Calculated properties

formula, space group, system, theory, result
HfCrNb2C4, C2/m, -, r²SCAN, net magnetic moment μ 0.3 Bohr magnetons per atom
SnPt2S3Se3, P3m1, -1.6% biaxial strain in the (0001) plane, HSE06+D3, calculated bandgap energy 1.3 eV
ordered Sn3.5Si0.5Pb3, R3m, -, PET-MAD-S 1.6 (machine-learned potential), G_VRH 15.31 GPa; modulus of elasticity (Hill average) 40.46 GPa; stiffness matrix element C11 60.86 GPa; stiffness matrix element C12 27.42 GPa; stiffness matrix element C13 24.31 GPa; stiffness matrix element C33 65.57 GPa
Sn2MgPbSe4, Cmmm, -, HSEsol, calculated bandgap energy 0.0 eV
Fe9Hf2Sc, R-3m, +1.5% (0001) biaxial strain, GGA-PBEsol, net magnetic moment μ 1.1 Bohr magnetons per atom
SiGe4C3, I-42m, +3% biaxial strain in the (100) plane, HSE, lattice constant c 9.866 Å; crystal density 5.074 g cm⁻³; average nearest-neighbor distance 2.072 Å; minimum first-shell coordination distance d_min of Ge 2.029 Å; distance from germanium to the furthest atom in its first coordination sphere 2.303 Å; ε_zz (z normal to the (100) plane) -2.044 %
Bi2Cr2Ra, I4/mmm, +1% (110) biaxial strain, GGA-PBEsol, lattice parameter along the a axis 4.718 Å; lattice constant c 12.76 Å; crystal density 8.751 g cm⁻³; average nearest-neighbor distance 2.966 Å; minimum first-shell coordination distance d_min of Bi 2.776 Å; distance from bismuth to the furthest atom in its first coordination sphere 2.776 Å
BaSnAs, P21/m, -, PET-MAD-S 1.6 (machine-learned potential), formation energy -0.8 eV atom⁻¹
BaMgCu2P2, P-3m1, "+3% biaxial strain in the (10-10) plane, other dimensions held", v2-sregTM, N(E) within ~0.2 eV of E_F 0.126 states/eV per atom
ordered Ge0.5Si0.5O2, Fdd2, -, GGA-PBEsol, CBM effective mass 0.50 m0
Be2Hg3S5, R3m, "-3% strain along the [0001] axis, no transverse cell relaxation", r²SCAN, average nearest-neighbor distance 2.251 Å; minimum first-shell coordination distance d_min of Be 2.009 Å; distance from beryllium to the furthest atom in its first coordination sphere 2.289 Å
cubic GeTiO3, -, -, MACE-MPA-0 (machine-learned potential), G_VRH 59.94 GPa; modulus of elasticity (Hill average) 159.5 GPa; stiffness matrix element C11 271.9 GPa; stiffness matrix element C12 99.64 GPa; stiffness matrix element C44 46.85 GPa; Poisson's ratio (Hill) 0.331